DFT results

formula & symmetry & system & method & calculated bandgap [eV] \\
\hline
AlIn$_2$P$_2$As & Cm & under uniaxial strain of +2% in the [010] direction & PBE0 & 2.44 \\
WMoN2Br2 & P-6m2 & on the lattice of WMoN2Cl2 & LDA & 0.00 \\
CrTaN2 & R-3m & on the lattice of CrMoN2 & r2SCAN & 0.00 \\
OsMg$_2$H$_6$ & Fm$\bar{3}$m & under biaxial strain of -1.5% in the (111) plane & GW (G₀W₀@PBE) & 4.68 \\